With PBEsol, we obtain for Sr₂FeZnO₆ (space group Fm3̄m) (at 3 GPa) a volume of 11.3 Å³ per atom.